compound	theory	distance from the central Ga to the ligand Br atom [angstrom]	distance from the central Ga to the ligand N atom [angstrom]	intrinsic atomic orbital charge on the central Ga [e]	q_Bader(Ga), central atom [e]
gaseous GaBr3(NHMe2)	PBE0-D3(BJ)	2.301	2.059	0.58	1.49